Computed values

loss of F⁻ from ReF4 on gas-phase electron attachment to leave neutral ReF3 by r2SCAN-D4//ωB97X-D3(BJ) (remark: not checked against measurements) -> thermodynamic threshold energy at 0 K 1.59 eV
electron-attachment-induced NO loss from gas-phase Rh(CO)2(NO) giving Rh(CO)2⁻ by ωB97M-V//ωB97X-D3(BJ) (remark: not checked against measurements) -> thermodynamic threshold energy at 0 K -0.23 eV
loss of H⁻ from GeHF2 on gas-phase electron attachment to leave neutral GeF2 by CCSD(T)//ωB97X-D3(BJ) (remark: not checked against measurements) -> thermodynamic threshold energy at 0 K 0.28 eV
the gas-phase dissociative electron attachment e⁻ + TiCpMe → TiCp + CH3⁻ by ωB97M-V//ωB97X-D3(BJ) (remark: not checked against measurements; a ground state's spin is unsure) -> thermodynamic threshold energy at 0 K 3.00 eV
gas-phase dissociative ionization e⁻ + B(vinyl)2 → B(vinyl) + C2H3⁺ + 2 e⁻ by ωB97M-V//ωB97X-D3(BJ) (remark: not checked against measurements) -> thermodynamic threshold energy at 0 K 12.48 eV
the gas-phase dissociative electron attachment e⁻ + n-C3F7OCF=CF2 → CF2CFOCF2CF2 + CF3⁻, parent molecule: perfluoro(propyl vinyl ether) by PBE0-D3(BJ)//ωB97X-D3(BJ) (remark: not checked against measurements) -> thermodynamic threshold energy at 0 K 2.16 eV
gas-phase dissociative ionization e⁻ + Ru(acac)(CO)2 → Ru(acac)(CO) + CO⁺ + 2 e⁻, acac: acetylacetonato by r2SCAN-D4//ωB97X-D3(BJ) (remark: not checked against measurements) -> thermodynamic threshold energy at 0 K 16.45 eV
gas-phase dissociative ionization e⁻ + CoMe2 → CoMe⁺ + CH3 + 2 e⁻ by ωB97M-V//ωB97X-D3(BJ) (remark: not checked against measurements) -> thermodynamic threshold energy at 0 K 9.72 eV
FeI(CO)4⁺ formation from gas-phase FeI2(CO)4 (e⁻ + FeI2(CO)4 → FeI(CO)4⁺ + I + 2e⁻) by r2SCAN-D4//ωB97X-D3(BJ) (remark: not checked against measurements; includes a large, rough spin-orbit shift) -> thermodynamic threshold energy at 0 K 9.68 eV
the gas-phase dissociative ionization e⁻ + GeHMe3 → GeHMe2⁺ + CH3 + 2 e⁻ by B2GP-PLYP-D3(BJ)//ωB97X-D3(BJ) (remark: not checked against measurements) -> thermodynamic threshold energy at 0 K 10.06 eV
the gas-phase ion-pair formation e⁻ + BOF2 → BOF⁺ + F⁻ + e⁻ by B2GP-PLYP-D3(BJ)//ωB97X-D3(BJ) (remark: not checked against measurements) -> thermodynamic threshold energy at 0 K 12.75 eV
CHF2⁺ + C2F5 + 2e⁻ fragmentation channel of gas-phase CF3CF2CHF2 under electron impact, parent molecule: 1,1,1,2,2,3,3-heptafluoropropane by B2GP-PLYP-D3(BJ)//ωB97X-D3(BJ) (remark: this method's mean absolute error is over its lab check's limit) -> thermodynamic threshold energy at 0 K 12.48 eV
gas-phase dissociative electron attachment e⁻ + Sn(iPr)(NMe2)3 → Sn(NMe2)3⁻ + iPr by B2GP-PLYP-D3(BJ)//ωB97X-D3(BJ) (remark: not checked against measurements) -> thermodynamic threshold energy at 0 K 0.11 eV
gas-phase ion-pair formation e⁻ + GaMe2(OSiH3) → GaMe2⁺ + SiH3O⁻ + e⁻ by r2SCAN-D4//ωB97X-D3(BJ) (remark: not checked against measurements) -> thermodynamic threshold energy at 0 K 7.63 eV
gas-phase dissociative ionization e⁻ + CH2=NH → H2CN⁺ (rearranged) + H + 2 e⁻, parent molecule: methanimine by ωB97M-V//ωB97X-D3(BJ) -> thermodynamic threshold energy at 0 K 11.09 eV
gas-phase dissociative ionization e⁻ + Al(nPr)Cl → Al(nPr)⁺ + Cl + 2 e⁻ by PBE0-D3(BJ)//ωB97X-D3(BJ) (remark: not checked against measurements) -> thermodynamic threshold energy at 0 K 10.99 eV